DFT results

MN15-L gives IrNaK₂F₆ [Fm3̄m] a computed minimum direct band gap of 3.261 eV.
PBE0 predicts that GaIn₃Se₃S [R3m] has a computed minimum direct band gap of 1.879 eV.
BEEF-vdW gives BeSnSe₂ [P6₃mc] a computed minimum direct band gap of 1.369 eV.
HSE06 gives zinc-blende GaN (under biaxial strain of -3% in the (110) plane) a computed minimum direct band gap of 3.126 eV. When unstrained GaN (zincblende, F-43m) is measured, the band gap is 3.3 eV (0 K).